First-principles data

collision theory for hard spheres 5 Å across predicts that the gas-phase protolysis Cu(Me-amd) + HI → CuI + HMe-amd (HMe-amd: N,N'-dimethylacetamidine, Me-amd: N,N'-dimethylacetamidinate) (remark: not checked against measurements; no saddle was found, and the real rate may be far lower; the pair may be trapped as a complex) has a log10 of the upper-bound bimolecular rate constant in cm³/(molecule·s) at 100 °C (high-pressure limit) of -9.6, a log10 of the upper-bound bimolecular rate constant in cm³/(molecule·s) at 200 °C (high-pressure limit) of -9.5, a log10 of the upper-bound bimolecular rate constant in cm³/(molecule·s) at 300 °C (high-pressure limit) of -9.5 and a log10 of the upper-bound bimolecular rate constant in cm³/(molecule·s) at 400 °C (high-pressure limit) of -9.4.
PBEsol at r²SCAN's lattice predicts that the Ga_Hf–Hᵢ center in ordered Hf₀.₅Zr₀.₅O₂ (No. 7) (polar orthorhombic phase, Hf and Zr in alternate (001) planes, charge 0, C1 symmetry, local vibrational mode: the 2nd highest of 2, a bend or wag of H across its bond to O) has a harmonic frequency ω of 1108 cm-1.
HSE06 ΔSCF on r²SCAN geometries predicts that B on Ge's site next to N on Ge's site in diamond-cubic Ge (Fd-3m) (at the measured lattice, charge 0, atom: N with 3 Ge at 1.96 Å, part of the defect) (remark: such values missed their lab check; one k-point can split like atoms by about 0.3 eV) has a N 1s BE shift referenced to the nitrogen-on-germanium defect with charge -1 of 0.52 eV.
r²SCAN-D4//ωB97X-D3(BJ) gives the dissociative (e,2e) reaction of gas-phase MoCl₂I leading to neutral MoCl₂ and the I⁺ ion (remark: not checked against measurements; includes a large, rough spin-orbit shift) an E_th (thermochemical, 0 K) of 13.11 eV.
r²SCAN with HSE06 band edges gives a Zn_Al center in zinc-blende AlAs (No. 216) (remark: a further charge may be stable; this method missed its lab check) a q_max (stable charge states) of 0.00 e and a lowest stable charge state of -1 e.
PBE0-D3(BJ)//ωB97X-D3(BJ) predicts that the gas-phase silylation Rh(EtCp)(chd) + SiH4 → Rh(SiH3)(chd) + EtCpH (EtCpH: 1-ethylcyclopentadiene, chd: 1,3-cyclohexadiene) (remark: not checked against measurements) has a ΔH of reaction at 298 K of 190.7 kJ/mol.
r²SCAN+rVV10//rev-vdW-DF2 predicts that loss of one H atom from adsorbed SiHF₂ to the surface, forming SiF₂* and H*, on Si-terminated NiSi₂(111) (remark: the same calculation in rev-vdW-DF2 missed its lab check) has an activation energy from the adsorbed reactant of 0.91 eV.
DFT-r2SCAN predicts that Ag on Ga's site in wurtzite GaN (P63mc) has a silver Bader net charge at a total defect charge of +1 of 0.79 e, a silver Bader net charge at a total defect charge of 0 of 0.70 e and a silver Bader net charge at a total defect charge of -2 of 0.38 e.